DFT results

orthorhombic AgY2RbS4 [Cmcm] by r2SCAN+rVV10 → number of 4p electrons per rubidium atom in filled states 6.0, VBM-referenced center of mass of the occupied Rb 4p partial DOS -10.23 eV, number of 4d electrons per silver atom in filled states 9.7, VBM-referenced center of mass of the occupied Ag 4d partial DOS -3.81 eV, number of 4d electrons per yttrium atom in filled states 1.8, number of 3p electrons per sulfur atom in filled states 4.9
CrNi6Ga [P4/mmm] by r2SCAN → number of 4p electrons per gallium atom in filled states 2.6, occupied Ga 4p band center relative to the Fermi level -4.41 eV